{"compound": "second transition state in the aqueous cleavage of the B-N bond of B(NH2)(OH)-NHB(NH2)2 (a cluster model of boron nitride) by OH⁻", "system": "3 further explicit waters, etchant at 1 mol/L, associative path; at this point: H transfer", "method": "B3LYP-D4/C-PCM", "r(B–N_leaving) [Å]": 1.601, "imag. freq. (abs. value) [cm⁻¹]": 978}